Computed values

| Compound | Case | Method | Remark | ¹⁷O QCC (C_Q) [MHz] |
|---|---|---|---|---|
| amorphous In-Ga-Zn oxide (In:Ga:Zn = 2:1:1) | O atom (bonded to 2 In and 1 Ga at 1.82 to 2.08 Å), defect-free, quenched sample 4 | LAK on r2SCAN geometries | such values missed their lab check; a learned potential made the glass | 3.36 |